ZrCa2O4 [Pbam, no. 55] by BEEF-vdW -> calculated widest band gap in the vicinity of the Fermi level 3.871 eV, calculated energy gap between occupied and unoccupied states 3.871 eV
GaSc5Te4 [I4/m, no. 87] by MACE-MPA-0 (machine-learned potential) -> bulk modulus B 60 GPa
PtSbAs [P2_13, no. 198], (0 0 1) surface, 15.6 Å film by HSE (remark: doubtful: it includes the strain energy of another functional's geometry) -> E_surf 0.99 J/m^2
YZnSn [P63/mmc], Cd substituting for Sn, 1 in 12 by HSE -> DOS near EF (about ±0.4 eV) 0.167 states/eV per atom
trigonal lithium hexafluorozirconate, (10-11) surface, 6.3 Å film by GGA-PBEsol -> electron affinity χ 3.05 eV
InPd3Nb12 [Pmmm, no. 47], neutral niobium monovacancy (site 1 of 5), 32-atom cell, from the pure elements by PET-OMAD-S (machine-learned potential) -> formation energy 2.54 eV
B2 VRu [Pm-3m], Pb substituting for Ru, 1 in 16 by optB88-vdW (remark: doubtful: it includes the strain energy of another functional's geometry) -> substitution energy E_sub 3.36 eV
ZrTi2Pt2NiGe3 [Cm] by r²SCAN -> hole eff. mass (directional harmonic avg.) 0.602 m₀, ΔE_mix vs. Imm2 Ti3Pt2NiGe3 and Imm2 Zr3Pt2NiGe3 14.87 meV atom⁻¹
Rh4NiIn5 [P4/mmm], (101) surface, 9.2 Å film by LDA -> electron work function 4.31 eV
Pt12Rh2Ir [I4/m, no. 87] by PET-OMat-S (machine-learned potential) -> volume per atom 15.3 A^3/atom
Zn4CdMgS2Se4 [P1, no. 1] by HSE -> bulk modulus B 61 GPa
SnTl2O3 [Pnma, no. 62], neutral interstitial lithium atom, 48-atom cell by HSE -> calculated widest band gap in the vicinity of the Fermi level 1.631 eV, calculated energy gap between occupied and unoccupied states 0.000 eV
Sc2Mn2CSi2 [I4/mmm], (100) surface, 9.4 Å film by r²SCAN -> E_surf 1.65 J/m^2
RuNb5 [P4/mmm, no. 123] by PET-OMat-S (machine-learned potential) -> elastic modulus C44 31.58 GPa, Voigt-Reuss-Hill Poisson ratio ν_VRH 0.394, longitudinal wave velocity of the polycrystalline aggregate 5.296 km s⁻¹, polycrystalline shear wave velocity 2.214 km s⁻¹, ΘD (elastic) 286.9 K
AlIn4PSb4 [R3m, no. 160], neutral antimony monovacancy (site 3 of 4), 30-atom cell, from the pure elements by r²SCAN+rVV10 (remark: doubtful: it includes the strain energy of another functional's geometry) -> formation energy 2.41 eV
Cd2P2O7 (cadmium pyrophosphate) [P-1, no. 2] by HSE12s+SOC -> calculated widest band gap in the vicinity of the Fermi level 5.120 eV, calculated energy gap between occupied and unoccupied states 5.120 eV
CuAuLa2 [Pmn2_1, no. 31], (1 0 0) surface, 9.3 Å film by r²SCAN+rVV10 -> electron work function 3.18 eV
NbHfBa2O6 [I4/mmm, no. 139] by r²SCAN -> DOS near EF (about ±0.4 eV) 0.249 states/eV per atom
VNbHf4Ge4 [P4/m, no. 83] by HSE -> volume per atom 17.6 A^3/atom
BiCo2O6 [P-31m, no. 162], (11-20) surface, 4.9 Å film by HISS -> max. atomic spin moment ms 1.115 Bohr magnetons
Pt3Ni3Pd2Fe2 [P1, no. 1] by r²SCAN -> average nearest-neighbor distance around Pt (CN = 12) 2.673 Å
AgRhMg5 [P4/mmm, no. 123], palladium-on-rhodium substitution, 1 in 4 by r²SCAN -> lattice parameter a 4.568 Å, c 6.624 Å, average distance from the impurity site to the 8 nearest atoms 2.715 Å, volumetric strain based on volume per atom 0.568 %
WNbS4 [Cm, no. 8], tantalum-on-niobium substitution (site 1 of 2), 1 in 6 by r²SCAN+D3(BJ) -> lattice parameter a 5.624 Å, b-axis length 3.247 Å, c 24.41 Å, average distance from the impurity site to the 6 nearest atoms 2.445 Å, volumetric strain based on volume per atom 0.065 %
Ir2TaYSb2 [Pmn2_1, no. 31] by PET-OMAD-S+D3(BJ) (machine-learned potential) -> bulk modulus B 156 GPa
GaAg3Sr [I4mm, no. 107], (1 0 0) surface, 9.4 Å film by HISS (remark: doubtful: it includes the strain energy of another functional's geometry) -> E_surf 0.74 J/m^2
SnThRb2S4 [P2/m, no. 10], neutral tin monovacancy, 32-atom cell, from the pure elements by GGA-PBEsol -> formation energy 2.05 eV
AuCu2Sn3 [P63/mmc] by vdW-DF2 -> DOS near EF (about ±0.4 eV) 0.317 states/eV per atom
Al9CoMoNb [P312, no. 149], neutral niobium on the aluminum site (site 1 of 4), 36-atom cell, from the pure elements by GGA-PBEsol -> formation energy 0.05 eV
W3Zr3N4 [C2, no. 5], (1 0 0) surface, 11.8 Å film by HSE -> DOS near EF (about ±0.2 eV) 0.303 states/eV per atom
LiBiF4 [I41/a], (001) surface, 11.2 Å film by HSE -> electron affinity χ 2.81 eV
In8Mg3Ca3 [C2/m, no. 12], neutral interstitial calcium, 28-atom cell by GGA-PBEsol -> DOS near EF (about ±0.4 eV) 0.400 states/eV per atom
Sn2Pt3S2Se8 [P3m1], neutral Sn-on-Se antisite (site 1 of 8), 45-atom cell by HSE06+D3(BJ) -> DOS near EF (about ±0.4 eV) 0.113 states/eV per atom